Computed values

r²SCAN predicts that Li2AgP (Cmcm) (remark: doubtful: the gap is so narrow that the bands may be inverted) has a directional harmonic mean hole mass ⟨1/m<sub>h</sub>*⟩⁻¹ of 0.226 m_e.
LDA predicts that orthorhombic rubidium tetrafluoromanganate(II) (#69) (remark: doubtful) has a directional harmonic mean hole mass ⟨1/m<sub>h</sub>*⟩⁻¹ of 7.666 m_e.
TASK gives trigonal BaMg<sub>2</sub>P<sub>2</sub>O<sub>8</sub> (#147) ((0001)-plane biaxial strain: -3%) (remark: doubtful) a directional harmonic mean hole mass ⟨1/m<sub>h</sub>*⟩⁻¹ of 4.946 m_e.
r²SCAN predicts that cubic potassium manganese chloride (#221) has a directional harmonic mean hole mass ⟨1/m<sub>h</sub>*⟩⁻¹ of 1.251 m_e and a largest atomic spin magnetic moment of 4.484 Bohr magnetons. As measured, KMnCl3 (orthorhombic, Pnma) has an ordered moment of 3.78 μB (for Mn, 1.4 K).
GGA-PBEsol predicts that Cs2CeI6 (P-3m1) has a directional harmonic mean hole mass ⟨1/m<sub>h</sub>*⟩⁻¹ of 0.900 m_e, a VRH shear modulus G of 3.87 GPa, an aggregate Young's modulus Y (VRH) of 10.34 GPa, an elastic constant C<sub>11</sub> of 20.84 GPa and an elastic constant C<sub>12</sub> of 7.94 GPa.
GGA-PBEsol gives Ga4P3F3 (Cm) (remark: doubtful: the cells may differ in a second way, such as a distortion that only some of them made, so their differences needn't come from the stated change) a directional harmonic mean hole mass ⟨1/m<sub>h</sub>*⟩⁻¹ of 0.299 m_e.
HSE06 gives Cs2LiYI6 (Fm-3m) (-1% uniaxial strain along [110]) (remark: doubtful) a directional harmonic mean hole mass ⟨1/m<sub>h</sub>*⟩⁻¹ of 0.895 m_e.
LDA predicts that monoclinic C<sub>10</sub>H<sub>10</sub>F<sub>6</sub>IN<sub>2</sub>P (#12) ((100)-plane biaxial strain: -1.5%) (remark: doubtful) has a directional harmonic mean hole mass ⟨1/m<sub>h</sub>*⟩⁻¹ of 1.681 m_e.
r²SCAN+rVV10 gives SiI3F (Pnma) (at 4.5 GPa) (remark: doubtful) a directional harmonic mean hole mass ⟨1/m<sub>h</sub>*⟩⁻¹ of 0.826 m_e.
GGA-PBEsol gives tetragonal Rb<sub>2</sub>MgBr<sub>2</sub>Cl<sub>2</sub> (#139) (at the lattice parameters of Cs<sub>2</sub>MgBr<sub>2</sub>Cl<sub>2</sub>) a directional harmonic mean hole mass ⟨1/m<sub>h</sub>*⟩⁻¹ of 2.189 m_e.
GGA-PBEsol gives rhombohedral Sr<sub>3</sub>Ca<sub>5</sub>Ni<sub>2</sub>S<sub>12</sub> (#155) ((11-20)-plane biaxial strain: -1.6%) (remark: doubtful: the gap is so narrow that the bands may be inverted) a directional harmonic mean hole mass ⟨1/m<sub>h</sub>*⟩⁻¹ of 0.626 m_e.
LDA+U predicts that NbOBr3 (Aem2) (remark: doubtful) has a directional harmonic mean hole mass ⟨1/m<sub>h</sub>*⟩⁻¹ of 1.781 m_e.
r²SCAN+rVV10 gives Mo2VReS8 (Imm2) (+1.2% biaxial strain in the (010) plane) a directional harmonic mean hole mass ⟨1/m<sub>h</sub>*⟩⁻¹ of 0.770 m_e.
GGA-PBEsol predicts that rhombohedral cadmium hafnate (#148) (remark: doubtful) has a directional harmonic mean hole mass ⟨1/m<sub>h</sub>*⟩⁻¹ of 1.914 m_e.
GLLB-SC predicts that a two-dimensional (2D) nanosheet of ScGeBiTe<sub>4</sub> (in-plane strain: +0.5%, biaxial) has a directional harmonic mean hole mass ⟨1/m<sub>h</sub>*⟩⁻¹ of 0.498 m_e.
r²SCAN predicts that rhombohedral NaScAg<sub>2</sub>Cl<sub>6</sub> (#146) (pressurized to 6 GPa) (remark: doubtful) has a directional harmonic mean hole mass ⟨1/m<sub>h</sub>*⟩⁻¹ of 4.859 m_e.